Within PBEsol+DMFT, dicobalt carbide [Pbcn, orthorhombic] (keeping the Co₂N lattice) is found to have a max. long-lived d moment (PM state) of 0.238 μB, a highest instantaneous on-site magnetic moment of the d electrons of 1.451 μB and a mass enhancement m*/m of 1.587. Within GGA-PBEsol, Zr4C3O [R-3m] is found to have a softest optical mode frequency at q = 0 (negative if unstable) of 102.9 cm^-1. Pb2HFBr2 [P-4m2] was studied in MS2, where its enthalpy of formation equals -1.0 eV atom⁻¹. When Rb2O (antifluorite, Fm-3m) is measured, the formation enthalpy is -330 kJ/mol, or -1.14 eV/atom (298 K). Within HSE, Rb2O [I41/amd] (remark: doubtful: it includes the strain energy of another functional's geometry) is found to have an enthalpy of formation of -0.7 eV atom⁻¹. Within vdW-DF2, Al₂PtRu [P4/mmm, tetragonal] is found to have a Debye temperature (elastic) of 385.7 K. Within rVV10, Xe [Fmmm] is found to have a V/N of 60 Å^3/atom. AuSbSn₄ [R3̄m, rhombohedral] was studied in r²SCAN, where its lattice constant a equals 4.332 Å, its c-axis lattice parameter equals 31.19 Å, its density equals 7.799 g/cc and its ⟨dNN⟩ equals 2.945 Å. As₄B₂GaIn [Cm, monoclinic] (at p = 10 GPa) was studied in HSE, where its calculated smallest valence-to-conduction band gap at the same k-point equals 0.993 eV and its median of the energy distribution of optical transitions equals 5.224 eV.